monoclinic Zr2Mn4Ga3C3 in C2/c by DFT-r2SCAN -> average net Bader charge per Zr atom 1.69 e, average net Bader charge per Mn atom 0.74 e, average net Bader charge per Ga atom -0.52 e, average net Bader charge per C atom -1.59 e
monoclinic Ca8Cu2Al in C2/m by DFT-r2SCAN -> closest Ca–Cu contact distance 3.01 Å, closest Ca–Al contact distance 3.28 Å
monoclinic CuCrZrS4 in P2/m by DFT-r2SCAN -> AFM–PM transition temperature T_N 63 K, mean-field critical temperature 109 K, Weiss temperature θ_W 39 K, spin wave (SW) bandwidth W_SW 35 meV, spin-wave velocity v_sw (maximum) 4.8 km/s, minimum spin-wave velocity 2.7 km/s
orthorhombic Sr2Sn in Pnma by DFT-r2SCAN -> hole effective mass along the a axis 0.20 m_e, hole eff. mass (b direction) 1.8 m_e, m_h* along c 2.2 m_e
monoclinic Sr6Co3FeO12 in C2 by r2SCAN+U -> m(Fe) 3.88 μB
monoclinic U2O3Br4 in C2/m by r2SCAN+rVV10 -> U 6d PDOS per atom integrated over occupied states 1.7, occupied U 6d band center relative to the valence band maximum -3.70 eV, U 5f PDOS per atom integrated over occupied states 2.6, occupied U 5f band center relative to the valence band maximum -1.62 eV, O 2p PDOS per atom integrated over occupied states 4.4, occupied O 2p band center relative to the valence band maximum -3.69 eV
KLiGaI3 in P21/m by r2SCAN+rVV10 -> atomic volume 37.6 A^3/atom
ZrIrSn in P-62c by DFT-r2SCAN -> ρλ along the worst axis 81.6 ×10⁻¹⁶ Ω m²
tetragonal Mn2RhPt in P4/mmm by DFT-r2SCAN -> ħω_p 4.08 eV, square root of the mean-square Fermi velocity 3.07 ×10⁵ m/s, resistivity–mean free path product (ρλ) 10.6 ×10⁻¹⁶ Ω m², lowest Drude plasma frequency 3.39 eV, largest principal plasma frequency 4.38 eV, figure of merit ρλ along the optimal transport axis 9.15 ×10⁻¹⁶ Ω m²
hexagonal Cs2Rb4BiSb in P-6m2 by r2SCAN+rVV10 -> hull distance 63 meV atom⁻¹, cohesive energy (E_coh) 1.76 eV/atom, mass per unit volume 3.77 g/cm^3, formation energy E_f calculated with spin–orbit coupling (SOC) -0.482 eV/atom
tetragonal TiTaRh2 in P4/mmm by DFT-r2SCAN -> ε_2 at 0.5 eV excluding the intraband (Drude) term 35, ε_2 at 0.75 eV excluding the intraband (Drude) term 46, ε_2 at 1 eV excluding the intraband (Drude) term 54, ε_2 at 1.25 eV excluding the intraband (Drude) term 48, ε_2 at 1.5 eV excluding the intraband (Drude) term 31, ε_2 at 2 eV excluding the intraband (Drude) term 25
CrN2Se2 in C2/m by r2SCAN+rVV10 -> atomic volume 20.2 A^3/atom
monoclinic KEu2F8 in C2/m by DFT-r2SCAN -> mean Bader basin volume V_Bader of K 19.1 Å3, mean Bader basin volume V_Bader of Eu 13.4 Å3, mean Bader basin volume V_Bader of F 14.2 Å3
Rb5UTe5 in C2/m by r2SCAN+rVV10 -> electron effective mass along b 0.82 m_e
orthorhombic Ba2ZnSi3 in Fmmm by DFT-r2SCAN -> NN Si–Si separation 2.39 Å, closest Zn–Si contact distance 2.42 Å, closest Ba–Si contact distance 3.45 Å, closest Ba–Zn contact distance 3.52 Å
orthorhombic tantalum nickel sulfide (Ta2NiS5) in Cmcm by HSE06 + spin-orbit coupling -> largest principal hole effective mass 14 m_e, hole DOS mass m_dh 1.2 m_e, N_V (300 K) 3.2e+19 cm^-3